compound; case; theory; remark; isotropic ¹⁴N hyperfine coupling a [MHz]; axial ¹⁴N hyperfine coupling b (A∥ = a + 2b) [MHz]; quadrupole coupling eQVzz/h of ¹⁴N [MHz]; net spin on the atom (in its Voronoi cell) [electrons]
beta-Si₃N₄; complex formed by a B-on-Si substitution and the H interstitial (B_Si–Hᵢ), charge -1, spin 1/2, about C1 symmetry, nucleus: N with 3 Si at 1.73 to 1.76 Å, 2.46 Å from the atom with the most spin; DD-PBE0 on HSE06 geometries; this charge is never the stable one; 4.62; 2.49; -2.33; 0.040
α-GaN; native N interstitial (Nᵢ), charge +2, spin 1/2, about C1 symmetry, nucleus: N with 4 Ga at 1.88 to 1.96 Å, 3.69 Å from the atom with the most spin; PBEsol on HSE06 geometries; -; 6.11; 1.64; 0.55; 0.031